{"formula": "SiH2I2 adsorbed on CoSi(100) exposing both Co and Si atoms", "xc": "rev-vdW-DF2", "remark": "an adsorbate has partly split; some starts fell apart, so it may be short-lived", "largest Si-H bond length inside the adsorbate [Å]": 1.90}
{"formula": "oxygen vacancy near the interface of silicon (001) with Si2N2O", "case": "2.3 Å deep in the a-Si2N2O layer measured from interface 2, bonded to 2 Si", "xc": "HISS", "remark": "one site in one model; shallow levels aren't counted", "Fermi-level-independent charge state within the band gap of Si [e]": 0.00}
{"formula": "α-quartz GeO2", "case": "Y-for-Ge substitution (YGe), atoms exchanged with reservoirs of the pure elements", "xc": "DFT-HSE06", "remark": "not converged with the cell's size; a hybrid suits this metal reservoir poorly; not checked against measurements", "formation energy (charge +3, Fermi level at VBM) [eV]": -6.55}
{"formula": "β-Si3N4(0001) termination carrying 6.0 NH2 + 6.0 NH per nm²", "case": "C atom (in CH3O3S, which has no bond to the surface; bonded to 3 H and S) of reacted MeSO3H (split into CH3O3S (with no bond to the surface) and H (on N)), areal coverage of 0.67 per square nanometer", "xc": "HSE06 ΔSCF on r²SCAN+rVV10 geometries", "remark": "its lab check passed, but had no case like this; other products may be lower", "C 1s binding energy (referenced to the vacuum level of the adsorbate-free surface, calibrated to one measured line) [eV]": 289.61}
{"formula": "polar orthorhombic (Pca21) HfO2 with Ta on 6.25% of the cation sites and N on 3.12% of the anion sites", "case": "stress-free, one quasi-random Hf30Ta2O62N2 cell, single domain, axis 1 the long one and 3 along the polarization as counted from fluorite", "xc": "DFT-r2SCAN", "remark": "not checked against measurements", "elastic stiffness C11 [GPa]": 379, "elastic stiffness C22 [GPa]": 419, "elastic stiffness C33 [GPa]": 418, "elastic stiffness C23 [GPa]": 135, "elastic stiffness C13 [GPa]": 108, "elastic stiffness C12 [GPa]": 141}
{"formula": "bixbyite In2O3", "sg": "Ia-3", "case": "Si on In's site next to interstitial O, charge 0, spin 1/2, on the In site with 6 O at a mean 2.19 Å, about C1 symmetry, nucleus: In with 7 O at 2.09 to 2.47 Å, 2.09 Å from the atom with the most spin", "xc": "DFT-HSE06", "remark": "this charge is never the stable one", "¹¹⁵In nuclear quadrupole coupling constant [MHz]": 211, "EFG asymmetry parameter η": 0.46, "net unpaired spin inside the atomic Voronoi polyhedron [electrons]": -0.006, "l = 0 projected spin population in the atom's PAW sphere [electrons]": -0.004, "l = 1 component of the spin population in the atom's PAW sphere [electrons]": -0.005, "d-projected spin magnetization within the atom's PAW sphere [electrons]": -0.001}
{"formula": "gaseous RhH(CO)", "case": "name: carbonylhydridorhodium", "xc": "ωB97M-V//ωB97X-D3(BJ)", "Rh 4d contribution to the orbital from which the electron is removed in vertical ionisation [%]": 80, "Rh 5s contribution to the orbital from which the electron is removed in vertical ionisation [%]": 13, "root-mean-square (RMS) radius of the orbital from which the electron is removed in vertical ionization [Å]": 1.2}
{"formula": "Nb", "sg": "Im-3m", "case": "W migration by the vacancy mechanism, path: the lowest for long-range travel, on Nb's site, paired with a vacancy of Nb", "xc": "DFT-r2SCAN", "remark": "a rival form or path lies close; an unconfirmed saddle; the same calculation in PBEsol missed its lab check", "pressure derivative of the migration barrier, dE_m/dP [Å3]": -0.5, "biaxial strain sensitivity of the activation energy for migration, (110) plane, tension positive, signed minimum over orientations [meV/%]": -66, "strain derivative of the migration barrier for biaxial strain in the (110) plane (tensile positive), maximum over orientations [meV/%]": 71, "dE_m/dε (uniaxial stress ∥ [100], tensile ε > 0) [meV/%]": 2}
{"formula": "the asymmetric 43.2° grain boundary (5 -8 4)/(-10 -2 1) (Σ35) in CsCl-type RuAl", "xc": "PBEsol + Landauer transport", "remark": "the same calculation in r2SCAN missed its lab check on pure metals' clean boundaries; a form of nearly equal energy has another resistance", "specific resistance [fΩ m²]": 1.41, "average reflection probability R for electrons incident from the (5 -8 4) grain [%]": 66.3, "average reflection probability R for electrons incident from the (-10 -2 1) grain [%]": 64.2, "Landauer G/A [×10¹⁵ S/m²]": 0.4622}
{"formula": "Hf0.5Zr0.5O2 (Pca2₁)", "case": "(001) epitaxial film, biaxial strain of -1%, alloy modelled by one Hf16Zr16O64 SQS, spatially uniform switching via a tetragonal structure", "xc": "DFT-PBEsol", "remark": "not checked against measurements", "ΔEsw (switching barrier) [meV per formula unit]": 61.3, "Psp (half the switching charge along c) [μC/cm2]": 57.6}
{"formula": "4H-SiC", "sg": "P63mc", "case": "carbon–silicon divacancy (VC–VSi), 4H polytype, charge -3, spin 1/2, on the hexagonal site of C and the quasi-cubic site of Si, about Cs symmetry, nucleus: Si with 4 C at 1.88 Å, 3.06 Å from the atom with the most spin, mean of 2 alike", "xc": "DD-PBE0 on HSE06 geometries", "net unpaired spin inside the atomic Voronoi polyhedron [electrons]": 0.019}
{"formula": "Si", "sg": "Fd-3m", "case": "interstitial Ag at the intrinsic stacking fault on (111), charge +1", "xc": "r²SCAN (VASP)", "remark": "not checked against measurements", "segregation energy at the lowest-energy site in the fault (negative = bound) [eV]": -0.245}
{"formula": "amorphous Ga2O3", "case": "Ga atom (neighbours O at 1.85, 1.87, 1.93 and 1.95 Å; H at 1.77 Å; nearest metal Ga at 3.02 Å; 1.77 Å from the defect) at interstitial H (charge 0; as H on metal; nearest metals Ga at 1.8 Å, Ga at 1.9 Å, Ga at 2.4 Å, Ga at 2.9 Å and Ga at 3.0 Å)", "xc": "LAK on r²SCAN geometries", "remark": "a learned potential made the glass; the structure isn't a minimum in HSE06; this form is never the stable one in HSE06", "site-projected s spin magnetisation (PAW sphere) [electrons]": 0.009, "p contribution to the atom's net spin in its projector augmented-wave (PAW) sphere [electrons]": 0.025, "d spin density integrated over the atom's PAW sphere [electrons]": 0.029}
{"formula": "gas-phase reaction Hf(MeCp)(OEt)3 → Hf(MeCp)(OEt)2 + OEt", "xc": "a collision-limit estimate on PBE0-D3(BJ)", "remark": "not checked against measurements", "common logarithm of an upper bound on the high-pressure-limit rate constant in s⁻¹ at 200 °C": -28.7, "common logarithm of an upper bound on the high-pressure-limit rate constant in s⁻¹ at 300 °C": -20.1, "common logarithm of an upper bound on the high-pressure-limit rate constant in s⁻¹ at 400 °C": -14.1}
{"formula": "rutile modification of TiO2", "case": "(110) film strained 50% of the way to the lattice of SnO2, space group Ima2, the ideal rutile cell's axes a ≤ b", "xc": "DFT-PBEsol", "remark": "not checked against measurements; the cell is polar, so this may be a frozen ferroelectric's response; its symmetry isn't settled; undoped rutile TiO2 comes out much too soft", "ionic dipole moment per unit volume from formal charges [μC/cm2]": 40.0}
{"formula": "F-transfer step from adsorbed RuF5 to the Ru(0001) surface, RuF5* → RuF4* + F*", "xc": "harmonic transition-state theory on r²SCAN+rVV10//rev-vdW-DF2", "remark": "the same calculation in rev-vdW-DF2 missed its lab check on barriers", "lg(k_fwd/s⁻¹) at 200 °C": 9.1, "lg(k_fwd/s⁻¹) at 300 °C": 9.9, "lg(k_fwd/s⁻¹) at 400 °C": 10.4, "log10 of the reverse reaction rate per site in s⁻¹ at unit coverages and 300 °C": 5.5, "log10 of the reaction probability per gas-surface collision at 300 °C": 0.0}
{"formula": "Ge", "case": "interstitial vanadium atom, total magnetic moment 3 μB for q = +2 and 4 μB for q = +1", "xc": "DFT-HSE06", "remark": "such barriers missed their lab check, and real ones can be far lower", "Eb,p (classical, CC diagram, q = +1 before capture) [eV]": 1.38, "Marcus hole-capture barrier, q = +1 [eV]": 1.36}
{"formula": "amorphous oxide with a metal composition of In:Ga:Zn = 2:1:1", "case": "Ga atom (bonded to 4 O; 2.87 Å from the defect) at an O vacancy holding two H (charge +2; as one H on metal and a hydroxyl; the missing O was bonded to 3 In; nearest metals In at 1.9 Å, In at 2.1 Å, In at 2.3 Å, In at 3.1 Å and Ga at 3.3 Å)", "xc": "HSE06 on r²SCAN geometries", "remark": "such values missed their lab check; a learned potential made the glass", "C_Q(⁷¹Ga) [MHz]": 11.0}
{"formula": "the gas-phase ligand exchange SiH2Cl2 + Al(N(CH3)2)3 → SiH2ClN(CH3)2 + Al(N(CH3)2)2Cl", "xc": "ωB97X-D3(BJ)", "r_Si–N (new bond in product 1) [Å]": 1.70, "Mayer bond order between the newly bonded Si and N atoms in the first product": 1.21, "Hirshfeld charge q(Si) in the first product [e]": 0.36, "r(Al–Cl) for the bond formed in the second product [Å]": 2.10, "Mayer bond order of the new Al-Cl bond in the second product": 1.13, "Al Hirshfeld charge (product 2) [e]": 0.57}
{"formula": "amorphous form of InGaZnO4", "case": "O atom (bonded to 2 In, 1 Ga and 1 Zn at 1.89 to 2.25 Å), quenched sample no. 4, free of defects", "xc": "HSE06 on r²SCAN geometries", "remark": "such values missed their lab check; a learned potential made the glass", "nuclear quadrupole coupling constant C_Q of ¹⁷O [MHz]": 2.74}
{"formula": "bare copper(111)", "case": "reaction MoCl5 → MoCl4* + Cl* at a full inhibitor layer of ethanol (bound by EtOH → C2H5O* + ½ H2; 4.7 per nm²), in-plane cell area 1.48 nm², pressure of the gas 10 Pa", "xc": "transition-state theory on r²SCAN+rVV10", "remark": "not checked against measurements; an unconfirmed saddle; the inhibitors move aside, over an unknown barrier; the product can fall back, so it assumes a further step that takes 1 s; with estimated vibrations", "log10 of the site-normalised net rate (s⁻¹) at 250 °C, parallel reactions not considered": -4.5, "log10 of the site-normalised net rate (s⁻¹) at 400 °C, parallel reactions not considered": -3.4, "log10 of the site-normalised net rate (s⁻¹) at 550 °C, parallel reactions not considered": -2.7}
{"formula": "amorphous In-Ga-Zn oxide (In:Ga:Zn = 1:3:2)", "case": "Ga atom (neighbours O at 1.78, 1.84, 1.84 and 1.95 Å; nearest metal Zn at 2.95 Å; 4.88 Å from the defect) at an O vacancy (charge +1; the missing O was bonded to 1 In and 2 Ga; nearest metals Ga at 1.8 Å, Ga at 1.9 Å, In at 2.7 Å, Zn at 3.4 Å and In at 3.5 Å)", "xc": "DFT-r2SCAN", "remark": "a learned potential made the glass; this form is never the stable one in HSE06", "site-projected s spin magnetisation (PAW sphere) [electrons]": 0.001, "p contribution to the atom's net spin in its projector augmented-wave (PAW) sphere [electrons]": 0.003, "d spin density integrated over the atom's PAW sphere [electrons]": 0.002}
{"formula": "gaseous CoCl2(PMe3)", "xc": "PBE0-D3(BJ)", "remark": "a ground state's spin is unsure", "permanent dipole moment [D]": 7.08, "E(HOMO) [eV]": -6.89, "calculated HOMO-LUMO energy gap [eV]": 4.45, "zero-point vibrational energy [kJ mol⁻¹]": 306.2, "standard entropy S° at 298 K [J/(mol K)]": 475, "harmonic frequency of the strongest IR band [cm^-1]": 436}
{"formula": "In dissolved interstitially in low-k organosilicate glass (SiCOH) with two CH3 groups for every three Si", "case": "charge q = +1, average of all cells", "xc": "PBEsol on r²SCAN geometries", "remark": "not checked against measurements; the glass is a bond-switching model", "activation barrier for moving 10 Å from the ground-state site [eV]": 0.76}
{"formula": "bare C54-phase TiSi2(001)", "case": "inhibitor layer of ethanol (bound by EtOH → C2H5O* + H*), 1.57 nm² supercell", "xc": "r²SCAN+rVV10", "remark": "this method missed its lab check on layers' densities and losses; the slab has a lower form", "ΔE_rxn per added molecule, 0 → 0.6 nm⁻² [eV]": -2.10, "ΔE_rxn per added molecule, 0.6 → 1.3 nm⁻² [eV]": -2.19, "ΔE_rxn per added molecule, 1.3 → 1.9 nm⁻² [eV]": -2.12, "ΔE_rxn per added molecule, 1.9 → 2.6 nm⁻² [eV]": -1.92, "ΔE_rxn per added molecule, 2.6 → 3.2 nm⁻² [eV]": -2.05, "ΔE_rxn per added molecule, 3.2 → 3.8 nm⁻² [eV]": -1.67}
{"formula": "hydroxylated tetragonal SrTiO3(001), SrO-ended, with 3.3 OH that bridge two Sr and 3.3 lattice OH per nm²", "case": "etch step *Sr + *OH + HF(g) → *Sr-F + H2O(g) (HF turning OH into H2O, with its F going to Sr), 1.21 nm² surface cell", "xc": "rev-vdW-DF2//r²SCAN+rVV10", "remark": "not checked against measurements; a better way to the gas may need less; the surface is metastable, as it has a lower form", "desorption energy of the volatile product [eV]": 1.23}
{"formula": "gas-phase dissociative ionization e⁻ + GeCl4(py) → GeCl3(py)⁺ + Cl + 2 e⁻", "case": "py: pyridine", "xc": "ωB97M-V//ωB97X-D3(BJ)", "remark": "not checked against measurements", "minimum energy thermochemically required for the reaction at 0 K [eV]": 9.12}
{"formula": "gaseous AlH(SH)", "case": "name: hydrido(sulfanyl)aluminium", "xc": "r²SCAN-D4//ωB97X-D3(BJ)", "remark": "not checked against measurements", "first vertical ionization energy [eV]": 8.08, "adiabatic ionization energy [eV]": 7.29, "E(neutral) − E(anion) with both at the neutral equilibrium geometry [eV]": 0.94, "EA_ad [eV]": 1.35, "VDE (anion) [eV]": 1.65}
{"formula": "Y-doped anatase TiO2 with 2 Y substituting for Ti and 1 oxygen vacancy per 8 formula units", "case": "space group P1, fully optimized lattice, most stable atomic arrangement found, axes referred to ideal anatase with a ≤ b", "xc": "PBEsol on r²SCAN+rVV10 geometries", "remark": "not checked against measurements; the anatase cell is probably only metastable; the anatase cell is partly reconstructed", "mean Z*aa(O) [e]": -2.61, "site-averaged b-axis Born effective charge of oxygen [e]": -2.47, "site-averaged BEC of O along c [e]": -2.62}
{"formula": "the gas-phase dissociation RhF2(OH) → RhF(OH) + F", "xc": "PBE0-D3(BJ)//ωB97X-D3(BJ)", "remark": "not checked against measurements", "0 K bond dissociation energy [eV]": 2.96}
{"formula": "tantalum silicide (TaSi2)", "sg": "P6222", "case": "Si vacancy diffusion, self-diffusion, μ limits set by elemental reference phases or by vacancy formation energy reaching zero, no competing compounds included", "xc": "optB86b-vdW on r²SCAN geometries", "remark": "the same calculation in r2SCAN missed its lab check; diffusion in real samples may be far faster", "activation energy of diffusion with equilibrium vacancies, Ta-rich [eV]": 1.97, "activation energy of diffusion with equilibrium vacancies, Si-rich [eV]": 2.65}
{"formula": "hydrogenated amorphous silicon carbide (SiC:H) with 42% H (modelled as Si40C44H60)", "case": "one HF molecule, at one cell's lowest site, centred 2.49 Å from the nearest atom of the undisturbed glass, closest contact H to H 1.59 Å", "xc": "r²SCAN on r²SCAN+rVV10 geometries", "remark": "not checked against measurements; the glass is a bond-switching model", "binding energy of the dissolved species in the host (free gas as zero, negative if bound) [eV]": -0.30}